With DFT (r2SCAN), we obtain for C3Si5 (space group Cmm2, orthorhombic) a formation energy of 0.49 eV per atom.
Calculations on RuPdNi2Ge4 (space group Pm) with DFT (PBE) yield a formation energy of -0.26 eV per atom.
Calculations on Pr2Co14Al3 (space group R-3m, rhombohedral) with DFT (PBE) yield a formation energy of -0.14 eV per atom.
Calculations on MgSiP2 (space group Pna21, orthorhombic) with DFT (PBEsol) yield a formation energy of -0.41 eV per atom.
With DFT (PBE), we obtain for Nb3V2CN4 (space group Amm2, orthorhombic) (remark: doubtful: it includes the strain energy of another functional's geometry) a formation energy of -0.98 eV per atom.
With DFT-LDA, we obtain for TiZrSi4 (space group Amm2) a formation energy of -0.70 eV per atom.
Calculations on Sr2SnRuO6 (space group P4/mmm) with DFT (PBE) yield a formation energy of -1.92 eV per atom.
Calculations on In3B5N8 (space group P3m1, trigonal) with r2SCAN+D3(BJ)-ATM+SOC (remark: doubtful: it includes the strain energy of another functional's geometry) yield a formation energy of 0.12 eV per atom.
Calculations on BaSnO3 (space group P63/mmc, hexagonal) with rSCAN (remark: doubtful: it includes the strain energy of another functional's geometry) yield a formation energy of -2.28 eV per atom.
Calculations on Na6BiAs (space group P4/mmm, tetragonal) with DFT (PBE) yield a formation energy of -0.36 eV per atom.
With DFT (PBE), we obtain for SrLaFe2O6 (space group P4/mmm, tetragonal) (magnetic ordering: ferromagnetic) a formation energy of -2.35 eV per atom.
With PBEsol+D3, we obtain for KLaTe2 (space group R-3m) (remark: doubtful: it includes the strain energy of another functional's geometry) a formation energy of -1.43 eV per atom.
With RPBE, we obtain for Hf3GeSi2N8 (space group Pm) (remark: doubtful: it includes the strain energy of another functional's geometry) a formation energy of -0.96 eV per atom.
Calculations on AuCu9In2 (space group P3m1, trigonal) with DFT (PBE) yield a formation energy of 0.18 eV per atom.
Calculations on Ru2GeSi (space group P4/mmm, tetragonal) with WC (remark: doubtful: it includes the strain energy of another functional's geometry) yield a formation energy of -0.44 eV per atom.
Calculations on PbSn3O4 (space group Cm, monoclinic) with rev-vdW-DF2 yield a formation energy of -1.31 eV per atom.
Calculations on InPS4 (space group I-4) with AM05 yield a formation energy of -0.35 eV per atom.
With PET-MAD-S 1.6 (machine-learned potential), we obtain for SnHf3Se8 (space group P-4, tetragonal) a formation energy of -0.95 eV per atom.
Calculations on TaNb (space group P4/nmm) with MACE-MPA-0 (machine-learned potential) yield a formation energy of 0.00 eV per atom.
With DFT (PBE), we obtain for HfTa (space group R-3m) a formation energy of 0.17 eV per atom.
Calculations on Ge2SbScTe5 (space group P3m1, trigonal) with PBE+SOC (remark: doubtful: it includes the strain energy of another functional's geometry) yield a formation energy of -0.40 eV per atom.
Calculations on Hf3ZrO8 (space group P1, triclinic) with DFT (r2SCAN) yield a formation energy of -3.90 eV per atom.
With r2SCAN+rVV10, we obtain for SrLaAlO4 (space group I4mm, tetragonal) (remark: doubtful: it includes the strain energy of another functional's geometry) a formation energy of -3.57 eV per atom.
With DFT (PBE), we obtain for NbV3O8 (space group Cmmm, orthorhombic) a formation energy of -2.46 eV per atom.
With DFT (PBEsol), we obtain for La2CrNiO6 (space group R-3, rhombohedral) a formation energy of -2.56 eV per atom.
With SevenNet-0 (machine-learned potential), we obtain for MgZnTe2 (space group P3m1, trigonal) a formation energy of -0.69 eV per atom.
Calculations on ScCo6As4 (space group P-6m2, hexagonal) with DFT (PBE) yield a formation energy of -0.44 eV per atom.
With DFT (PBE), we obtain for Hg2Zn2S3Te (space group P3m1, trigonal) a formation energy of -0.34 eV per atom.
Calculations on Mg2Mn3AlSe8 (space group R-3m, rhombohedral) with DFT (PBEsol) yield a formation energy of -0.66 eV per atom.
With PET-MAD-S 1.6 (machine-learned potential), we obtain for In2GaAl3P6 (space group Cm, monoclinic) a formation energy of -0.56 eV per atom.
Calculations on SnGeSiTe6 (space group Cc, monoclinic) with SCAN (remark: doubtful: it includes the strain energy of another functional's geometry) yield a formation energy of 0.01 eV per atom.
With MACE-MPA-0 (machine-learned potential), we obtain for Y2InGa5 (space group I4/mmm, tetragonal) a formation energy of -0.51 eV per atom.